| compound | system | theory | remark | result |
|---|---|---|---|---|
| CH3I* → CH3* + I* on Ru(0001) | - | rev-vdW-DF2 | this method missed its lab check | activation energy from the adsorbed reactant 0.33 eV; transition-state energy relative to the gas-phase reactant -0.96 eV |
| the reaction AlH* → Al* + H* on Mo(110) | - | r2SCAN+rVV10//rev-vdW-DF2 | the same calculation in rev-vdW-DF2 missed its lab check | activation energy from the adsorbed reactant 0.17 eV |
| elementary step CH2C* → CH2* + C* on C54-TiSi2(131) with Si/Ti termination (indexed with a < b < c) | - | r2SCAN+rVV10//rev-vdW-DF2 | the same calculation in rev-vdW-DF2 missed its lab check | activation energy from the adsorbed reactant 1.71 eV |
| elementary step NH3* → NH2* + H* on NH-covered Rh(111) with 6.0 preadsorbed NH per nm² | A = 1.01 nm² | r2SCAN+rVV10//rev-vdW-DF2 | the same calculation in rev-vdW-DF2 missed its lab check on clean surfaces' barriers; the slab's lower magnetic state isn't used | activation energy from the adsorbed reactant 1.29 eV; reverse activation energy relative to the separately adsorbed products 1.11 eV; transition-state energy relative to the gas-phase reactant 0.44 eV; transition-state energy relative to that on the clean surface, both referenced to the gas phase 0.32 eV |
| splitting of surface-bound SiHCl3 into surface-bound SiCl3 and one hydrogen adatom on the molybdenum/silicon-terminated (110) face of tetragonal MoSi2 | - | r2SCAN+rVV10//rev-vdW-DF2 | the same calculation in rev-vdW-DF2 missed its lab check; the saddle is mainly another motion than the bond's breaking | activation energy from the adsorbed reactant 0.23 eV; transition-state energy relative to the gas-phase reactant -1.59 eV |